PdCs2I2Br4 [I4/mmm, tetragonal], neutral I on the Br site, 36-atom cell, chemical potentials of the pure elements
functional: GAM
remark: doubtful: it includes the strain energy of another functional's geometry
energy of formation: 0.5 eV

InGa6P7 [P1], neutral In interstitial, 28-atom cell, from the pure elements
functional: r²SCAN+D4
remark: doubtful
energy of formation: 4.7 eV

Sn5Ge2Si5 [P1], neutral Ge-on-Sn antisite (site 2 of 5), 24-atom cell, from the pure elements
functional: PET-OMAD-S (machine-learned potential)
energy of formation: -0.1 eV

Al2PdPt2Zr3Mg [Cm, monoclinic], neutral Al on the Pt site, 27-atom cell, chemical potentials of the pure elements
functional: DFT (r2SCAN)
energy of formation: 1.8 eV

Al3Ga5P5As3 [P1, triclinic], neutral Al on the Ga site (site 4 of 5), 32-atom cell, chemical potentials of the pure elements
functional: hybrid DFT (HSE06)
energy of formation: -0.1 eV

Zn3S2Se [I-4m2, tetragonal], neutral S on the Se site, 30-atom cell, chemical potentials of the pure elements
functional: GAM
energy of formation: -0.3 eV

Hf3Co3Ga [Cmcm], neutral Hf vacancy (6-fold site), 42-atom cell, from the pure elements
functional: hybrid DFT (HSE06)
remark: doubtful: it includes the strain energy of another functional's geometry
energy of formation: 3.6 eV

IrYSi [Pnma, orthorhombic], neutral Si monovacancy, 24-atom cell, chemical potentials of the pure elements
functional: DFT (PBEsol)
energy of formation: 3.1 eV

Sr6IrRh [Amm2], neutral Sr vacancy (site 3 of 4), 24-atom cell, from the pure elements
functional: DFT (PBEsol)
energy of formation: 1.4 eV

Ba2GeO2Te2 [P2_1/m, monoclinic], neutral Te monovacancy (site 1 of 2), 28-atom cell, chemical potentials of the pure elements
functional: DFT (r2SCAN)
energy of formation: 1.5 eV

In6AlPSb6 [P1], neutral In vacancy (site 2 of 6), 28-atom cell, from the pure elements
functional: r²SCAN+D3(BJ)
remark: doubtful
energy of formation: 3.1 eV

Ca2MgCu2 [P-3m1], neutral H interstitial, 30-atom cell, from the pure elements
functional: DFT (PBEsol)
energy of formation: -0.6 eV